| Formula | Symmetry | Functional | Net magnetic moment [μB/atom] |
|---|---|---|---|
| cubic Cu2 F6 Mn2 O1 | Fd-3m | r2SCAN meta-GGA | 1.0 |